LAK ΔSCF on r²SCAN geometries predicts that an O atom (neighbours Ga at 1.82 Å (which has 4 O), In at 2.12 Å (6 O), In at 2.19 Å (5 O)) in amorphous oxide with a metal composition of In:Ga:Zn = 1:2:1 (melt-quench model no. 8, without defects) (remark: not checked against measurements; a learned potential made the glass) has an O 1s XPS binding energy shift vs. the mean over O atoms in the defect-free film of -0.52 eV.